According to r2SCAN, SnMgCs2Br6 (Fm-3m) has a theoretical band gap of 2.75 eV. According to r2SCAN+rVV10, ReLu4Te2 (R-3m) has a largest atomic moment of 0.21 μB, a magnetisation of 0.06 T, a size of the spin polarisation at Fermi level of 14 % and a lead of parallel spins over the best other order of 5 meV per magnetic atom. According to r2SCAN+rVV10, Sc3Ni2PtBi3 (I-4m2) has a hole mass in the heaviest direction of 0.38 mₑ, a holes' distance to the next band at their edge of 0.00 eV, an electrons' least distance to the next band, among the states near their edge of 0.16 eV, a holes' least distance to the next band, among the states near their edge of 0.00 eV, a mean mass of the heavier carrier of 1.07 mₑ and a contrast between the electrons' and the holes' directions of 2.8. At the PBE0 level, CsTaB2O6 (Cm) shows a formation energy of -2.69 eV/atom.